Simulation summary

* perovskite KVF3 [Pm-3m]: r2SCAN+U+rVV10 total magnetic moment per atom 0.00 μB per atom
* RbSiON [Iba2]: r2SCAN bulk modulus B 64 GPa
* LuSiF7 [P21]: HSE06 calculated direct band gap 10.14 eV
* CsCaZnCl₅ [P1̄]: r2SCAN+rVV10 εp of occupied Cs states -5.84 eV, Cl p-band minimum minus Cs p-band maximum 2.66 eV
* Ni₅BSe₂ [I4/mcm]: PBE total magnetic moment per atom 0.00 μB per atom
* HfTi₈C [P6₃/mmc]: r2SCAN formation enthalpy -0.18 eV per atom
* C14 CrBe₂: r2SCAN ρ 4.09 g/cm³, energy of cohesion 3.96 eV per atom; vs expt.: density 4.34 g/cm³ (X-ray density)
* NaMo₂OF₅ [C2]: r2SCAN average volume per atom 14.1 Å³/atom